Computed values

PBEsol run on CdHg3Te4 in Amm2 finished: ρ = 6.955 g/cm^3, avg. NN distance rNN = 2.794 Å, unit cell dimension a = 4.604 Å, unit-cell edge length b = 11.30 Å, c = 11.24 Å, Cd–neighbour distance averaged over the 4 closest atoms = 2.824 Å
r2SCAN run on Fe4MoTi6W in I4/mmm finished: ρ = 7.927 g/cm^3, avg. NN distance rNN = 2.594 Å, unit cell dimension a = 4.230 Å, c = 18.51 Å, Mo–neighbour distance averaged over the 14 closest atoms = 2.859 Å, W–neighbour distance averaged over the 14 closest atoms = 2.858 Å
r2SCAN run on Cs2InBr2Cl3 in Fmm2 finished: ρ = 3.471 g/cm^3, avg. NN distance rNN = 2.793 Å, unit cell dimension a = 10.97 Å, unit-cell edge length b = 11.15 Å, c = 10.11 Å, average distance between each Cl atom and its closest neighbour = 2.459 Å
HSE06 run on AsGeMgP in I2_12_12_1 finished: ρ = 3.623 g/cm^3, avg. NN distance rNN = 2.415 Å, unit cell dimension a = 5.810 Å, unit-cell edge length b = 5.891 Å, c = 10.86 Å, Ge–neighbour distance averaged over the 4 closest atoms = 2.382 Å
HSE06 run on CuInSe3SnTe in P1 finished: ρ = 5.490 g/cm^3, avg. NN distance rNN = 2.527 Å, unit cell dimension a = 5.843 Å, unit-cell edge length b = 5.816 Å, c = 7.074 Å, Te–neighbour distance averaged over the 3 closest atoms = 2.719 Å
PBEsol run on AlCuGaLiSe4 in I-4 finished: ρ = 4.587 g/cm^3, avg. NN distance rNN = 2.406 Å, unit cell dimension a = 5.510 Å, c = 11.52 Å, Al–neighbour distance averaged over the 4 closest atoms = 2.414 Å, Ga–neighbour distance averaged over the 4 closest atoms = 2.435 Å
r²SCAN+D3(BJ) run on S8SnTaTi2 in P2/m finished: ρ = 4.458 g/cm^3, avg. NN distance rNN = 2.453 Å, unit cell dimension a = 6.054 Å, unit-cell edge length b = 3.459 Å, c = 11.60 Å, ∠(a, c) of the conventional cell = 90.17 degrees
r2SCAN run on Ag4Hf3W4Zr in I4mm finished: ρ = 13.81 g/cm^3, avg. NN distance rNN = 2.821 Å, unit cell dimension a = 4.675 Å, c = 19.73 Å, Hf–neighbour distance averaged over the 14 closest atoms = 3.057 Å, Zr–neighbour distance averaged over the 14 closest atoms = 3.065 Å
r2SCAN run on BiSbY2Zr2 in Cmcm finished: ρ = 7.362 g/cm^3, avg. NN distance rNN = 3.091 Å, unit cell dimension a = 6.088 Å, unit-cell edge length b = 16.82 Å, c = 6.089 Å, Sb–neighbour distance averaged over the 9 closest atoms = 3.123 Å
r2SCAN run on Hf2MgSb8Sr3Zr2 in C2/m finished: ρ = 6.379 g/cm^3, avg. NN distance rNN = 3.006 Å, unit cell dimension a = 14.72 Å, unit-cell edge length b = 8.497 Å, c = 8.956 Å, ∠(a, c) of the conventional cell = 123.2 degrees
PBEsol run on K2LiNa3Ni2O4 in C222 finished: ρ = 3.048 g/cm^3, avg. NN distance rNN = 2.110 Å, unit cell dimension a = 6.336 Å, unit-cell edge length b = 9.090 Å, c = 6.347 Å, Na–neighbour distance averaged over the 4 closest atoms = 2.353 Å
PBEsol run on Ge3PbSTe3 in Cm finished: ρ = 6.681 g/cm^3, avg. NN distance rNN = 2.772 Å, unit cell dimension a = 14.05 Å, unit-cell edge length b = 4.168 Å, c = 7.221 Å, ∠(a, c) of the conventional cell = 99.05 degrees
r2SCAN run on SSc3SeTe in C2/c finished: ρ = 4.867 g/cm^3, avg. NN distance rNN = 2.652 Å, unit cell dimension a = 6.860 Å, unit-cell edge length b = 11.70 Å, c = 6.714 Å, ∠(a, c) of the conventional cell = 109.0 degrees
HSE06 run on Ba2ZnSb2 in Cmc21 finished: ρ = 5.293 g/cm^3, avg. NN distance rNN = 3.071 Å, unit cell dimension a = 4.787 Å, unit-cell edge length b = 18.02 Å, c = 8.491 Å, Sb–neighbour distance averaged over the 2 closest atoms = 2.893 Å
r2SCAN run on Cu4LiNi7 in Pmm2 finished: ρ = 8.586 g/cm^3, avg. NN distance rNN = 2.438 Å, unit cell dimension a = 2.468 Å, unit-cell edge length b = 7.467 Å, c = 7.051 Å, Cu–neighbour distance averaged over the 12 closest atoms = 2.497 Å
r2SCAN run on Zr3NbRu in R3m finished: ρ = 7.927 g/cm^3, avg. NN distance rNN = 2.777 Å, unit cell dimension a = 4.789 Å, c = 14.80 Å, Zr–neighbour distance averaged over the 4 closest atoms = 2.896 Å, Nb–neighbour distance averaged over the 4 closest atoms = 2.768 Å
r2SCAN run on Cu2Fe4Ti5Zr in I4/mmm finished: ρ = 6.854 g/cm^3, avg. NN distance rNN = 2.577 Å, unit cell dimension a = 4.229 Å, c = 18.45 Å, Zr–neighbour distance averaged over the 8 closest atoms = 2.641 Å, Ti–neighbour distance averaged over the 8 closest atoms = 2.610 Å
r2SCAN run on Mg6Sc5Zr3 in Amm2 finished: ρ = 3.273 g/cm^3, avg. NN distance rNN = 3.130 Å, unit cell dimension a = 4.578 Å, unit-cell edge length b = 4.598 Å, c = 31.05 Å, Zr–neighbour distance averaged over the 12 closest atoms = 3.202 Å
r2SCAN run on BaMoO6W in P312 finished: ρ = 6.112 g/cm^3, avg. NN distance rNN = 2.033 Å, unit cell dimension a = 5.367 Å, c = 5.588 Å, W–neighbour distance averaged over the 6 closest atoms = 1.937 Å, Mo–neighbour distance averaged over the 6 closest atoms = 2.017 Å
rVV10 run on Au2ClF3 in C2 finished: ρ = 7.554 g/cm^3, avg. NN distance rNN = 2.181 Å, F–neighbour distance averaged over the 2 closest atoms = 2.149 Å, Cl–neighbour distance averaged over the 2 closest atoms = 2.389 Å
r2SCAN run on C2MoNb in P-62m finished: ρ = 8.080 g/cm^3, avg. NN distance rNN = 2.225 Å, unit cell dimension a = 5.160 Å, c = 5.693 Å, Mo–neighbour distance averaged over the 6 closest atoms = 2.228 Å, Nb–neighbour distance averaged over the 6 closest atoms = 2.237 Å
HSE06 run on Pb5S5SeSn in Pm finished: ρ = 7.151 g/cm^3, avg. NN distance rNN = 2.855 Å, unit cell dimension a = 7.393 Å, unit-cell edge length b = 4.218 Å, c = 10.38 Å, ∠(a, c) of the conventional cell = 90.36 degrees
HSE06 run on CsF2H4K5 in C2/m finished: ρ = 2.241 g/cm^3, avg. NN distance rNN = 2.754 Å, unit cell dimension a = 6.952 Å, unit-cell edge length b = 12.06 Å, c = 6.935 Å, ∠(a, c) of the conventional cell = 109.3 degrees
PBEsol run on As2Cs4NaRb in Amm2 finished: ρ = 3.954 g/cm^3, avg. NN distance rNN = 3.553 Å, Na–neighbour distance averaged over the 3 closest atoms = 3.341 Å
r2SCAN run on NaLi3PtO4 in Cm finished: ρ = 4.936 g/cm^3, avg. NN distance rNN = 1.959 Å, unit cell dimension a = 10.06 Å, unit-cell edge length b = 3.765 Å, c = 6.970 Å, ∠(a, c) of the conventional cell = 129.5 degrees
r2SCAN run on AuCoIr10 in C2/m finished: ρ = 21.14 g/cm^3, avg. NN distance rNN = 2.676 Å, unit cell dimension a = 7.704 Å, unit-cell edge length b = 7.689 Å, c = 6.088 Å, ∠(a, c) of the conventional cell = 108.4 degrees
PBEsol run on Cr2Si3Sn in C2 finished: ρ = 6.351 g/cm^3, avg. NN distance rNN = 2.518 Å, unit cell dimension a = 4.587 Å, unit-cell edge length b = 8.077 Å, c = 4.885 Å, ∠(a, c) of the conventional cell = 117.5 degrees
r2SCAN run on Se3TaTe in Ama2 finished: ρ = 7.305 g/cm^3, avg. NN distance rNN = 2.675 Å, unit cell dimension a = 6.543 Å, unit-cell edge length b = 8.568 Å, c = 8.848 Å, Te–neighbour distance averaged over the 5 closest atoms = 2.932 Å
r2SCAN run on Ta6W in C2/m finished: ρ = 16.98 g/cm^3, avg. NN distance rNN = 2.817 Å, unit cell dimension a = 18.86 Å, unit-cell edge length b = 4.632 Å, c = 2.858 Å, ∠(a, c) of the conventional cell = 95.94 degrees
PBEsol run on InTeTl in Cmc2_1 finished: ρ = 7.630 g/cm^3, avg. NN distance rNN = 3.118 Å, In–neighbour distance averaged over the 6 closest atoms = 3.158 Å, Tl–neighbour distance averaged over the 6 closest atoms = 3.269 Å
r2SCAN run on BaI6InSrTl in R3 finished: ρ = 4.332 g/cm^3, avg. NN distance rNN = 3.355 Å, unit cell dimension a = 8.740 Å, c = 22.69 Å, Tl–neighbour distance averaged over the 6 closest atoms = 3.537 Å, In–neighbour distance averaged over the 6 closest atoms = 3.503 Å
r2SCAN run on AlBi2GaO16V4 in P1 finished: ρ = 5.840 g/cm^3, avg. NN distance rNN = 1.806 Å, unit cell dimension a = 4.791 Å, unit-cell edge length b = 5.946 Å, c = 9.990 Å, Ga–neighbour distance averaged over the 5 closest atoms = 1.938 Å